First-principles data

When BaSr2Pd6Sn3 in C2/m, No. 12 is calculated with PET-MAD-S 1.6 (machine-learned potential), the bulk modulus is 57 GPa.
When MgHg4STe4 in I-4m2, No. 119 (pressurized to 4.5 GPa) is calculated with GGA-PBEsol (remark: without LO-TO splitting), the highest zone-center phonon frequency is 296 cm-1.
When Nb2ZnC in P63/mmc (+2% biaxial strain in the (10-10) plane) is calculated with PBEsol+DMFT, the calculated band gap is 0.00 eV.
We ran r²SCAN on CuPdSn8 in C222, No. 21 and found that its lowest optical phonon at the zone centre (negative if imaginary) is 38.56 cm⁻¹.
When Al2TaC3 in P-3m1, No. 164 ((10-10) biaxial strain, ε = -2%) is calculated with MACE-MPA-0 (machine-learned potential), the energy relative to the unstrained cell is 10.34 meV/atom and the mean in-plane stress, positive in tension is -8.234 GPa.
When K3NbS4 in I-43m, No. 217 is calculated with r²SCAN, the volume is 29.2 Å³/atom.
We ran r²SCAN on silver aluminium sulfide (AgAlS2) in P-4m2, No. 115 (fixed AgAlSe2 cell) and found that its mean distance to the nearest neighbour is 2.447 Å and its mean distance from the S site to its 4 nearest neighbours is 2.536 Å.
We ran SCAN+rVV10 on SrAl2SnSi in I4mm, No. 107 and found that its volume is 23.2 Å³/atom.
We ran rVV10 on Ge3H12GaN in R3m, No. 160 and found that its formation energy is 0.11 eV/atom.
We ran r2SCAN+rVV10 on CdZn5Te6 in R3m and found that its formation energy is -0.51 eV/atom.
We ran r²SCAN on InGaPAs in P3m1, No. 156 (+1.6% biaxial strain parallel to (10-10), zero out-of-plane strain) (remark: without LO-TO splitting) and found that its highest zone-center phonon frequency is 347 cm-1.
When Na2LiMoF6 in Fm-3m, No. 225 is calculated with AM05, the largest spin moment on one atom is 2.379 μB.
When Au2AgZn in R-3m, No. 166 is calculated with BLYP, the resistivity times mean free path, ρλ (in the basal plane) is 9.468 10⁻¹⁶ Ω m² and the resistivity times mean free path, ρλ (along c) is 9.358 10⁻¹⁶ Ω m².
We ran HSE on TiGaSi in Cmcm, No. 63 (remark: without LO-TO splitting) and found that its highest zone-center phonon frequency is 401 cm-1.
When Y3Sc2Ga2N7 in R-3m, No. 166 is calculated with GGA-PBEsol (remark: without LO-TO splitting), the highest zone-center phonon frequency is 616 cm-1.
We ran rVV10 on CuRhF4 in Cmmm and found that its volume is 12.7 Å³/atom.